DFT results

Within DFT-r2SCAN, Zn diffusion along the coincidence interface of Rh(111) with O-terminated α-quartz SiO2(0001) (matched at 13:4 surface cells, rotated by 13.9°, SiO2 strained by -1.5% and -1.5%) (remark: this method missed its lab check; an idealized interface) is found to have a migration barrier of the pair of substitutional Zn and a vacancy on Rh sites (along [-101]) of 2.17 eV, a migration barrier of the pair of substitutional Zn and a vacancy on Rh sites (along [1-21]) of 2.17 eV, a migration barrier of the Zn interstitial or interstitialcy (along [-101]) of 1.24 eV and a migration barrier of the Zn interstitial or interstitialcy (along [1-21]) of 1.24 eV.